Calculated properties

PBEsol run on orthorhombic NbNiAs2 (space group Pnma), DFT-r2SCAN optimised structure, b0 < a0 < c0 finished: product ρλ of resistivity and mean free path (constant mean free path, along a) = 22.7 ×10⁻¹⁶ Ω m², product ρλ of resistivity and mean free path (constant mean free path, along b) = 20.8 ×10⁻¹⁶ Ω m², product ρλ of resistivity and mean free path (constant mean free path, along c) = 30.0 ×10⁻¹⁶ Ω m², product ρλ of resistivity and mean free path (constant mean free path, from the conductivity's mean over directions) = 23.9 ×10⁻¹⁶ Ω m²